Computed values

| Crystal | Symmetry | Case | Functional | Remark | Directional harmonic mean hole mass ⟨1/mh*⟩⁻¹ [m0] |
|---|---|---|---|---|---|
| Rb2PbSn2Se4 | C2/m | - | DFT-PBEsol | doubtful | 0.301 |
| orthorhombic SrSnO3 | Imma | uniaxially strained by +1.2% along [010] | DFT-r2SCAN | doubtful | 1.673 |